{"compound": "amorphous InGaZnO4 generated with a cooling rate of 270 K/ps", "system": "O atom (bonded to 1 In, 2 Ga and 1 Zn; to 1 In, 1 Ga and 1 Zn without the defect; 2.67 Å from the defect) at an O vacancy with one H 4.0 Å away (charge +1; as H on metal; the missing O was bonded to 1 In and 2 Zn; the metals nearest to the vacant site are Zn at 1.8 Å, In at 2.2 Å, Zn at 2.3 Å, In at 2.8 Å and Ga at 3.1 Å)", "method": "HSE06 on r²SCAN geometries", "remark": "such values missed their lab check; a learned potential made the glass; includes a lasting rearrangement of the glass", "¹⁷O quadrupolar coupling constant C_Q [MHz]": -3.97}
{"compound": "amorphous Ga2O3", "system": "O atom (bonded to 3 Ga; 3.96 Å from the defect) at an O vacancy (charge +2; the missing O was bonded to 3 Ga; nearest metals Ga at 2.0 Å, Ga at 2.2 Å, Ga at 2.6 Å, Ga at 3.1 Å and Ga at 3.4 Å)", "method": "r2SCAN", "remark": "such values missed their lab check; a learned potential made the glass", "¹⁷O quadrupolar coupling constant C_Q [MHz]": 5.14, "EFG tensor asymmetry": 0.23}
{"compound": "amorphous In-Ga oxide (In:Ga = 1:2)", "system": "O atom (bonded to 2 In and 1 Ga; 3.18 Å from the defect) at interstitial H (charge +1; as a hydroxyl; nearest metals Ga at 2.4 Å, Ga at 2.5 Å, In at 2.6 Å, Ga at 2.9 Å and In at 3.3 Å)", "method": "HSE06 on r²SCAN geometries", "remark": "such values missed their lab check; a learned potential made the glass; includes a lasting rearrangement of the glass", "¹⁷O quadrupolar coupling constant C_Q [MHz]": 5.92}
{"compound": "a-Ga-Zn-O (cation ratio Ga:Zn = 1:5)", "system": "O atom (of a hydroxyl; neighbours Zn at 1.95 Å (which has 4 O), Zn at 2.00 Å (4 O); H at 0.983 Å; 0.98 Å from the defect) at interstitial H (charge +1; as a hydroxyl; nearest metals Zn at 2.4 Å, Zn at 2.6 Å, Zn at 3.1 Å, Ga at 3.1 Å and Zn at 3.1 Å)", "method": "LAK on r²SCAN geometries", "remark": "such values missed their lab check; a learned potential made the glass", "¹⁷O quadrupolar coupling constant C_Q [MHz]": 6.66, "EFG tensor asymmetry": 0.63}
{"compound": "a-Ga-Zn-O (cation ratio Ga:Zn = 1:1)", "system": "O atom (bonded to 2 Ga and 1 Zn; 3.10 Å from the defect) at an O vacancy holding one H (charge +1; as H on metal; the missing O was bonded to 1 Ga and 2 Zn; nearest metals Ga at 1.7 Å, Zn at 2.0 Å, Zn at 2.2 Å, Zn at 2.9 Å and Zn at 3.8 Å)", "method": "r2SCAN", "remark": "such values missed their lab check; a learned potential made the glass", "¹⁷O quadrupolar coupling constant C_Q [MHz]": 4.81, "EFG tensor asymmetry": 0.35}
{"compound": "amorphous 5:1:6 indium-gallium-zinc oxide", "system": "O atom (bonded to 1 In and 2 Zn; 3.20 Å from the defect) at an O vacancy with one H 3.7 Å away (charge -1; as H on metal; the missing O was bonded to 2 In and 2 Zn; the metals nearest to the vacant site are Zn at 1.8 Å, In at 2.0 Å, Zn at 2.3 Å, In at 2.7 Å and In at 3.4 Å)", "method": "r2SCAN", "remark": "such values missed their lab check; a learned potential made the glass; it may ionize in a larger cell; metals trap two of the electrons, and in HSE06 such forms are almost never as stable as charge +1", "¹⁷O quadrupolar coupling constant C_Q [MHz]": -4.02, "EFG tensor asymmetry": 0.78}
{"compound": "a-In-Zn-O (cation ratio In:Zn = 1:5)", "system": "O atom (bonded to 1 In and 3 Zn; 3.51 Å from the defect) at an O vacancy holding one H (charge +1; as H on metal; the missing O was bonded to 2 In and 1 Zn; nearest metals Zn at 2.0 Å, In at 2.1 Å, In at 2.5 Å, Zn at 2.8 Å and Zn at 3.2 Å)", "method": "LAK on r²SCAN geometries", "remark": "such values missed their lab check; a learned potential made the glass", "¹⁷O quadrupolar coupling constant C_Q [MHz]": -2.15}
{"compound": "amorphous In-Zn oxide (In:Zn = 2:1)", "system": "O atom (bonded to 3 In and 1 Zn; 2.84 Å from the defect) at interstitial H (charge -1; as H on metal; nearest metals Zn at 1.6 Å, Zn at 1.8 Å, Zn at 2.9 Å, In at 2.9 Å and In at 3.1 Å)", "method": "r2SCAN", "remark": "such values missed their lab check; a learned potential made the glass; usually not the lowest form at this charge", "¹⁷O quadrupolar coupling constant C_Q [MHz]": -3.16, "EFG tensor asymmetry": 0.75}
{"compound": "amorphous In-Zn oxide (In:Zn = 1:1)", "system": "O atom (bonded to 1 In and 3 Zn; 3.08 Å from the defect) at interstitial H (charge -1; as a hydroxyl; nearest metals In at 2.6 Å, Zn at 2.6 Å, In at 2.6 Å, In at 2.9 Å and Zn at 2.9 Å)", "method": "LAK on r²SCAN geometries", "remark": "such values missed their lab check; a learned potential made the glass; metals trap two of the electrons, and in HSE06 such forms are almost never as stable as charge +1; includes a lasting rearrangement of the glass", "¹⁷O quadrupolar coupling constant C_Q [MHz]": 2.25}
{"compound": "amorphous 2:3:1 indium-gallium-zinc oxide", "system": "O atom (bonded to 1 In, 2 Ga and 1 Zn; 3.98 Å from the defect) at an O vacancy (charge +2; the missing O was bonded to 4 In; nearest metals In at 2.0 Å, In at 2.3 Å, In at 2.3 Å, In at 2.4 Å and Ga at 3.8 Å)", "method": "r2SCAN", "remark": "such values missed their lab check; a learned potential made the glass; includes a lasting rearrangement of the glass", "¹⁷O quadrupolar coupling constant C_Q [MHz]": 3.24, "EFG tensor asymmetry": 0.64}
{"compound": "amorphous 1:4:1 indium-gallium-zinc oxide", "system": "O atom (of a hydroxyl; neighbours Ga at 2.08 Å (which has 6 O), In at 2.11 Å (5 O), In at 2.46 Å (5 O); H at 0.969 Å; 0.97 Å from the defect) at interstitial H (charge -1; as a hydroxyl; nearest metals In at 2.4 Å, Ga at 2.5 Å, Ga at 2.7 Å, In at 2.8 Å and In at 2.8 Å)", "method": "LAK on r²SCAN geometries", "remark": "such values missed their lab check; a learned potential made the glass; metals trap two of the electrons, and in HSE06 such forms are almost never as stable as charge +1; includes a lasting rearrangement of the glass", "¹⁷O quadrupolar coupling constant C_Q [MHz]": -7.19, "EFG tensor asymmetry": 0.56}
{"compound": "amorphous 3:1:1 indium-gallium-zinc oxide", "system": "O atom (bonded to 3 In and 1 Ga at 1.94 to 2.26 Å), melt-quench model no. 5, without defects", "method": "HSE06 on r²SCAN geometries", "remark": "such values missed their lab check; a learned potential made the glass", "¹⁷O quadrupolar coupling constant C_Q [MHz]": 2.47}
{"compound": "amorphous In-Zn oxide (In:Zn = 1:2)", "system": "O atom (bonded to 2 In and 2 Zn at 2.04 to 2.13 Å), defect-free, quenched sample 5", "method": "r2SCAN", "remark": "such values missed their lab check; a learned potential made the glass", "¹⁷O quadrupolar coupling constant C_Q [MHz]": -1.64, "EFG tensor asymmetry": 0.51}
{"compound": "amorphous Ga-Zn oxide (Ga:Zn = 5:1)", "system": "O atom (bonded to 3 Ga and 1 Zn; 3.92 Å from the defect) at interstitial H (charge -1; as H on metal; nearest metals Ga at 1.6 Å, Zn at 1.9 Å, Ga at 3.0 Å, Ga at 3.2 Å and Ga at 3.2 Å)", "method": "r2SCAN", "remark": "such values missed their lab check; a learned potential made the glass; usually not the lowest form at this charge; the sign means little, as η is near 1", "¹⁷O quadrupolar coupling constant C_Q [MHz]": -1.83, "EFG tensor asymmetry": 1}
{"compound": "a-Ga-Zn-O (cation ratio Ga:Zn = 2:1)", "system": "O atom (bonded to 2 Ga and 1 Zn at 1.80 to 1.99 Å), melt-quench model no. 5, without defects", "method": "HSE06 on r²SCAN geometries", "remark": "such values missed their lab check; a learned potential made the glass", "¹⁷O quadrupolar coupling constant C_Q [MHz]": 5.48}
{"compound": "a-In-Ga-O (cation ratio In:Ga = 2:1)", "system": "O atom (bonded to 2 In and 1 Ga; 3.25 Å from the defect) at an O vacancy (charge 0; the missing O was bonded to 3 In; nearest metals In at 1.6 Å, In at 1.9 Å, In at 2.3 Å, In at 3.3 Å and In at 3.5 Å)", "method": "r2SCAN", "remark": "such values missed their lab check; a learned potential made the glass", "¹⁷O quadrupolar coupling constant C_Q [MHz]": 4.96, "EFG tensor asymmetry": 0.39}